Calculated properties

When HfTa2C (Cmmm) is calculated with LDA (remark: doubtful: it includes the strain energy of another functional's geometry), the energy of formation is -0.43 eV per atom.

When LiY2RuO6 (C2/m) is calculated with PET-OMat-S+D3(BJ) (machine-learned potential), the volume is 11.3 Å³ per atom.

We ran PBEsol+DMFT on IrCo11 (P-62m) and found that its largest lasting moment of a d shell in the paramagnet is 0.810 μB, its largest instantaneous moment of a d shell is 1.638 μB and its mass enhancement of the quasiparticles is 2.043.

We ran HSE06 on Rh3Ni3Ru2Al8 (P4/mmm) and found that its density of states within about 0.4 eV of the Fermi level is 0.238 states/eV per atom.